At the r²SCAN with HSE06 band edges level, an oxygen vacancy defect in O₂₅Ta₉V in I4̄ (site 8g at 0.18 0.78 0.01, in the growth that favours it most) (remark: further charges may be stable) shows a midgap formation energy of -0.27 eV. According to HSE06, a (0 0 1)-oriented surface of CaF₂N₂ in C2/m (N-terminated, with N beneath, from the bulk band edges) has an ionisation energy of 10.27 eV.